r2SCAN+rVV10 run on tetragonal PdPt2Co5 (space group I4/mmm, no. 139), point defect Ni_Co (next to 8 Co and 4 Pt), 1 in 20 finished: electronic DOS in a window of about ±0.4 eV centered on the Fermi energy = 0.855 states/eV per atom, spin polarisation near the Fermi level = -68.85 %, net spin magnetic moment per cell = 43.44 μ_B, largest on-site spin moment = 2.135 μ_B
rev-vdW-DF2 run on tetragonal NbTiSi2As2 (space group P4mm, no. 99) finished: electronic DOS in a window of about ±0.4 eV centered on the Fermi energy = 0.309 states/eV per atom
DFT (PBEsol) run on orthorhombic In3Au5 (space group Cmcm, no. 63) finished: electronic DOS in a window of about ±0.4 eV centered on the Fermi energy = 0.323 states/eV per atom
DFT (LDA) run on orthorhombic Zn2PdMg5 (space group Fmmm, no. 69), neutral point defect v_Mg (6-fold site), 32-atom cell finished: electronic DOS in a window of about ±0.4 eV centered on the Fermi energy = 0.341 states/eV per atom
DFT (r2SCAN) run on BaGdO3 (space group R-3c) finished: electronic DOS in a window of about ±0.4 eV centered on the Fermi energy = 0.346 states/eV per atom, spin polarisation near the Fermi level = 94.26 %, largest on-site spin moment = 6.556 μ_B
r2SCAN+SOC run on orthorhombic AlAg (space group Fmm2, no. 42), point defect Au_Ag (site 2 of 4), 1 in 12 finished: electronic DOS in a window of about ±0.4 eV centered on the Fermi energy = 0.333 states/eV per atom
hybrid DFT (HSE06) run on hexagonal Cu3Pd2Ba (space group P6/mmm, no. 191), neutral point defect v_Cu, 36-atom cell finished: electronic DOS in a window of about ±0.4 eV centered on the Fermi energy = 0.244 states/eV per atom
SCAN+rVV10 run on Nb2TeS2 (space group Cm) finished: electronic DOS in a window of about ±0.4 eV centered on the Fermi energy = 0.333 states/eV per atom
DFT (LDA) run on trigonal NbTa2Hf3C6 (space group P3m1, no. 156), point defect Sc_Hf (site 2 of 3), 1 in 9 finished: electronic DOS in a window of about ±0.4 eV centered on the Fermi energy = 0.260 states/eV per atom
hybrid DFT (HSE06) run on tetragonal YAsTe (space group P4/nmm, no. 129), neutral point defect As_Te, 48-atom cell (remark: doubtful: the cells may differ in a second way, such as a distortion that only some of them made, so their differences needn't come from the stated change) finished: electronic DOS in a window of about ±0.4 eV centered on the Fermi energy = 0.214 states/eV per atom
OFR2 run on monoclinic Ir3Ru (space group C2/m, no. 12) finished: electronic DOS in a window of about ±0.4 eV centered on the Fermi energy = 0.923 states/eV per atom
r2SCAN+SOC run on tetragonal InAuHf (space group I4/mmm, no. 139), neutral point defect In_Hf, 30-atom cell finished: electronic DOS in a window of about ±0.4 eV centered on the Fermi energy = 0.351 states/eV per atom
DFT (PBEsol) run on D03 Fe3Ga (space group Fm-3m), Al substituting for Fe (next to 8 Fe), 1 in 24 finished: electronic DOS in a window of about ±0.4 eV centered on the Fermi energy = 1.050 states/eV per atom, spin polarisation near the Fermi level = -27.83 %, net spin magnetic moment per cell = 42.85 μ_B, largest on-site spin moment = 2.434 μ_B
DFT (PBEsol) run on tetragonal AgAu5Sb (space group P4/mmm, no. 123) finished: electronic DOS in a window of about ±0.4 eV centered on the Fermi energy = 0.361 states/eV per atom
MS-B86bl run on orthorhombic Al3IrSc4 (space group Pmmm, no. 47) finished: electronic DOS in a window of about ±0.4 eV centered on the Fermi energy = 0.381 states/eV per atom
DFT (r2SCAN) run on Fe3AlSi2 (space group P4/mmm), Co substituting for Fe (next to 4 Al, 6 Fe and 4 Si), 1 in 12 finished: electronic DOS in a window of about ±0.4 eV centered on the Fermi energy = 0.425 states/eV per atom
DFT (PBEsol) run on Sc2Hf3NbN6 (space group C2/m), P substituting for N (site 1 of 2), 1 in 18 finished: electronic DOS in a window of about ±0.4 eV centered on the Fermi energy = 0.273 states/eV per atom
DFT (r2SCAN) run on tetragonal Zn2Ni6C (space group P4/mmm, no. 123) (remark: doubtful: the average over energy may be far from the value at the Fermi level itself, and can even change the other way) finished: electronic DOS in a window of about ±0.4 eV centered on the Fermi energy = 0.576 states/eV per atom
rev-vdW-DF2 run on hexagonal In2Pt4LaCa (space group P-6m2, no. 187) finished: electronic DOS in a window of about ±0.4 eV centered on the Fermi energy = 0.434 states/eV per atom
HSEsol run on tetragonal Ni5TiSi (space group P4/mmm, no. 123) finished: electronic DOS in a window of about ±0.4 eV centered on the Fermi energy = 0.244 states/eV per atom
DFT (PBEsol) run on YPd6Cu6 (space group C2/m), Au substituting for Pd (site 3 of 3), 1 in 12 finished: electronic DOS in a window of about ±0.4 eV centered on the Fermi energy = 0.347 states/eV per atom
DFT (r2SCAN) run on monoclinic Zn6AuPt2 (space group C2/m, no. 12), point defect Ga_Zn (next to 3 Au, 4 Pt and 5 Zn), 1 in 24 finished: electronic DOS in a window of about ±0.4 eV centered on the Fermi energy = 0.253 states/eV per atom
DFT (PBEsol) run on orthorhombic Ni5Fe3 (space group Cmmm, no. 65), point defect Ru_Fe (next to 4 Fe and 8 Ni), 1 in 12 finished: electronic DOS in a window of about ±0.4 eV centered on the Fermi energy = 0.931 states/eV per atom, spin polarisation near the Fermi level = -38.38 %, net spin magnetic moment per cell = 42.25 μ_B, largest on-site spin moment = 2.748 μ_B
DFT (PBEsol) run on Sr3Ga2GeSi (space group C2), Sb substituting for Ge, 1 in 5 finished: electronic DOS in a window of about ±0.4 eV centered on the Fermi energy = 0.350 states/eV per atom